r²SCAN run on Fe3Ni5Al [Cmmm] finished: density = 8.02 g/cm3, signed distance to the hull of all other phases (positive above) = 43 meV atom⁻¹, energy of cohesion = 4.74 eV/atom, DOS(E_F) = 0.60 per eV per atom
r²SCAN+rVV10 run on MgSe [Pnma], without spin polarization finished: density = 3.90 g/cm3, energy of cohesion = 3.65 eV/atom; vs measured: MgSe (phase not stated): cohesive energy 662 kJ/mol (heats of formation); MgSe (rock salt, Fm-3m): density 4.21 g/cm³